r2SCAN meta-GGA gives Au3Cu2 (space group P-3m1) a ΔH_f of 0.0 eV atom⁻¹.